Within the learned potential PET-MAD (on structures that it relaxed and DFT didn't), LiNiCoO₄ (Imma, orthorhombic) (ion: Li, by: vacancy) is found to have a vacancy-mediated Li migration barrier (MLIP) of 0.21 eV and an activation energy for lithium migration in all three dimensions by the vacancy mechanism, from a machine-learned interatomic potential of 0.51 eV.